DFT results

We ran HSE06 on r2SCAN geometries on the recoil ejection of H from the surface of clean Si(100)-p(2×2) buckled-dimer surface after addition of 1.7 H atoms per nm² (hydrogen at the very top of the slab, attached through 1 H–Si bond, recoiling perpendicularly outward, 0 K, 1.18 nm² cell) (remark: the same calculation in r2SCAN missed its lab check on differences between elements' cohesive energies) and found that its frozen-atom removal energy (to take neutral H far away with every atom frozen) is 3.48 eV.